Calculated properties

Crystal	Case	Theory	Remark	Isotropic ²⁹Si hyperfine coupling a [MHz]	Axial ²⁹Si hyperfine coupling b (A∥ = a + 2b) [MHz]
diamond cubic Si	platinum–carbon defect pair (Pt_Si–C_Si), charge -1, spin 1/2, about Cs symmetry, nucleus: Si with 3 Si at 2.37 Å and 1 Pt at 2.40 Å, 2.4 Å from the atom with the most spin	PBEsol on HSE06 geometries	rough, as it's sensitive to the k-mesh; the isotropic part lacks core polarization	-78.2	-12.7